At the HSE06 + Boltzmann transport with a constant mean free path level, YNi2 (space group Fd-3m) (r2SCAN structure) (remark: not checked against measurements) shows a relative resistivity change in a transverse magnetic field (orbital effect, averaged over three axes, B times mean free path of 100 T nm) of 3.6 %, a relative resistivity change in a transverse magnetic field (orbital effect, averaged over three axes, B times mean free path of 1000 T nm) of 74 %, a relative resistivity change from orbital motion in a longitudinal magnetic field, averaged over three axes at Bℓ = 100 T nm of 1.4 % and a relative resistivity change from orbital motion in a longitudinal magnetic field, averaged over three axes at Bℓ = 1000 T nm of 17 %.
At the LAK + Boltzmann transport with a constant mean free path level, bismuth iridate pyrochlore (r2SCAN lattice parameters and atomic positions) (remark: not checked against measurements) shows a relative resistivity change in a transverse magnetic field (orbital effect, averaged over three axes, B times mean free path of 100 T nm) of 1.5 %, a relative resistivity change in a transverse magnetic field (orbital effect, averaged over three axes, B times mean free path of 1000 T nm) of 19 %, a relative resistivity change from orbital motion in a longitudinal magnetic field, averaged over three axes at Bℓ = 100 T nm of 0.35 % and a relative resistivity change from orbital motion in a longitudinal magnetic field, averaged over three axes at Bℓ = 1000 T nm of 7.8 %.
At the r2SCAN with spin–orbit coupling + Boltzmann transport with a constant mean free path level, HfGeTe (space group No. 129) (r2SCAN lattice parameters and atomic positions) (remark: not checked against measurements) shows a relative resistivity change in a transverse magnetic field (orbital effect, averaged over three axes, B times mean free path of 100 T nm) of 3.6 %, a relative resistivity change in a transverse magnetic field (orbital effect, averaged over three axes, B times mean free path of 1000 T nm) of 99 %, a relative resistivity change from orbital motion in a longitudinal magnetic field, averaged over three axes at Bℓ = 100 T nm of 2.8 % and a relative resistivity change from orbital motion in a longitudinal magnetic field, averaged over three axes at Bℓ = 1000 T nm of 58 %.
At the PBEsol + Boltzmann transport with a constant mean free path level, PtHg2 (space group P4/mmm) (r2SCAN structure) (remark: not checked against measurements; the lattice has imaginary phonons at 295 K in one or more functionals) shows a relative resistivity change in a transverse magnetic field (orbital effect, averaged over three axes, B times mean free path of 100 T nm) of 0.41 %, a relative resistivity change in a transverse magnetic field (orbital effect, averaged over three axes, B times mean free path of 1000 T nm) of 15 %, a relative resistivity change from orbital motion in a longitudinal magnetic field, averaged over three axes at Bℓ = 100 T nm of 0.22 % and a relative resistivity change from orbital motion in a longitudinal magnetic field, averaged over three axes at Bℓ = 1000 T nm of 8.0 %.
According to PBEsol + Boltzmann transport with a constant mean free path, Lu4B3C4 (space group No. 2) (r²SCAN geometry, a < b < c setting) (remark: not checked against measurements) has a relative resistivity change in a transverse magnetic field (orbital effect, averaged over three axes, B times mean free path of 100 T nm) of 1.5 %, a relative resistivity change in a transverse magnetic field (orbital effect, averaged over three axes, B times mean free path of 1000 T nm) of 45 %, a relative resistivity change from orbital motion in a longitudinal magnetic field, averaged over three axes at Bℓ = 100 T nm of 0.72 % and a relative resistivity change from orbital motion in a longitudinal magnetic field, averaged over three axes at Bℓ = 1000 T nm of 19 %.
At the PBEsol + Boltzmann transport with a constant mean free path level, Li2PtH2 (space group No. 71) (r²SCAN geometry, a < b < c setting) (remark: not checked against measurements) shows a relative resistivity change in a transverse magnetic field (orbital effect, averaged over three axes, B times mean free path of 100 T nm) of 1.0 %, a relative resistivity change in a transverse magnetic field (orbital effect, averaged over three axes, B times mean free path of 1000 T nm) of 29 %, a relative resistivity change from orbital motion in a longitudinal magnetic field, averaged over three axes at Bℓ = 100 T nm of 1.0 % and a relative resistivity change from orbital motion in a longitudinal magnetic field, averaged over three axes at Bℓ = 1000 T nm of 25 %.
According to HSE06 + Boltzmann transport with a constant mean free path, cubic BaPtAs (r2SCAN lattice parameters and atomic positions) (remark: not checked against measurements; without dispersion, so weakly bound layers or chains may lie too far apart) has a relative resistivity change in a transverse magnetic field (orbital effect, averaged over three axes, B times mean free path of 100 T nm) of 3.4 %, a relative resistivity change in a transverse magnetic field (orbital effect, averaged over three axes, B times mean free path of 1000 T nm) of 180 %, a relative resistivity change from orbital motion in a longitudinal magnetic field, averaged over three axes at Bℓ = 100 T nm of 0.73 % and a relative resistivity change from orbital motion in a longitudinal magnetic field, averaged over three axes at Bℓ = 1000 T nm of 9.0 %.
At the r2SCAN with spin–orbit coupling + Boltzmann transport with a constant mean free path level, BaPt2Cd4 (space group No. 136) (r2SCAN lattice parameters and atomic positions) (remark: not checked against measurements) shows a relative resistivity change in a transverse magnetic field (orbital effect, averaged over three axes, B times mean free path of 100 T nm) of 5.3 %, a relative resistivity change in a transverse magnetic field (orbital effect, averaged over three axes, B times mean free path of 1000 T nm) of 110 %, a relative resistivity change from orbital motion in a longitudinal magnetic field, averaged over three axes at Bℓ = 100 T nm of 1.0 % and a relative resistivity change from orbital motion in a longitudinal magnetic field, averaged over three axes at Bℓ = 1000 T nm of 18 %.